{"compound": "cubic CdS", "space_group": "#216", "system": "carbon incorporated on the sulfur sublattice", "method": "DD-RSH-CAM", "emission width at 300 K (hole capture at charge -1) [eV]": 0.41}
{"compound": "hexagonal La2O3", "space_group": "P-3m1", "system": "Se on O's site, on the 1a site with 6 La + 6 O neighbours at a mean 2.94 Å", "method": "hybrid DFT (HSE06)", "remark": "not converged with the cell's size", "emission width at 300 K (hole capture at charge -1) [eV]": 0.59}
{"compound": "ordered Ga0.125Al0.875N", "space_group": "#8", "system": "tantalum incorporated on the aluminum sublattice, ordered compound, not a random alloy, Wyckoff site 4b, 4 × N at d_avg = 1.89 Å", "method": "DD-RSH-CAM", "emission width at 300 K (hole capture at charge +1) [eV]": 0.66}
{"compound": "tetragonal ZrO2", "system": "tungsten incorporated on the zirconium sublattice", "method": "DD-RSH-CAM", "emission width at 300 K (hole capture at charge +1) [eV]": 0.76}